When LiAlS2 (P-3m1) is calculated with HSE06, the calculated energy band gap is 3.71 eV.